DFT results

Crystal  Symmetry  Theory  Result
γ-iron disilicide  -  PBEsol+DMFT  long-time d-shell moment in the paramagnet (maximum over sites) 0.306 μB; max. d-shell μ_inst 1.601 μB; quasiparticle mass enhancement 1.349
Co4CuAl5  P4/mmm, No. 123  PBEsol+DMFT  long-time d-shell moment in the paramagnet (maximum over sites) 0.163 μB; max. d-shell μ_inst 1.317 μB; quasiparticle mass enhancement 1.351
HfTi2Pd4Sb4  Ama2  PBEsol+DMFT  long-time d-shell moment in the paramagnet (maximum over sites) 0.039 μB; max. d-shell μ_inst 1.621 μB
Co2TaSi2  I4/mmm, No. 139  PBEsol+DMFT  long-time d-shell moment in the paramagnet (maximum over sites) 0.104 μB; max. d-shell μ_inst 1.335 μB; quasiparticle mass enhancement 1.212